| compound | symmetry | case | functional | result |
|---|---|---|---|---|
| CsKWO₂F₄ | Cm | - | HSE06+BSE | binding energy Eb of the lowest-energy direct exciton 3.270 eV |
| ordered BeS₀.₅Se₀.₅ | P4̄m2 | at 1.5 GPa | DFT-HSE06 | calculated band gap 3.35 eV |
| 3C-silicon carbide | F4̄3m | -0.5% biaxial strain in the (111) plane | EDIP (force field) | strain energy Es 0.832 meV per atom; half-trace of the in-plane stress tensor (compression negative) -2.584 GPa |
| ZnBiInS4 | Imma | - | DD-r2SCANH | calculated Eg^dir 2.466 eV |
| YLu₂F₃Br₆ | C2/m | +1% uniaxial strain along [001] | r2SCAN+D3(BJ) | average volume per atom 27.8 Å^3/atom |
| Rb₂VBr₄I₂ | C2/m | - | DFT-PBEsol | average DOS within approximately ±0.2 eV of the Fermi level 0.717 states/eV per atom; spin polarization near the Fermi level 99.10 %; largest single-site spin moment (m_max) 1.102 μB |
| MgTi₂Rh | P4mm | at 6 GPa | PBEsol+SOC | calculated band gap 0.00 eV |
| Ba₄Sr₂Te₃S₃ | Cm | - | DFT-PBEsol | isotropic aggregate VP 3.740 km s⁻¹; vt (polycrystal) 2.143 km s⁻¹; Debye temperature derived from elastic moduli 217.2 K |